The (001) surface of Pt<sub>2</sub>Cu (No. 62) (4.1 Å thick layer) was studied in HSE06, where its work function equals 5.11 eV.
Within r2SCAN+rVV10, a Te-on-Mo substitution in molybdenum trioxide-II (1-in-8 replacement) is found to have a substitution energy of 5.71 eV.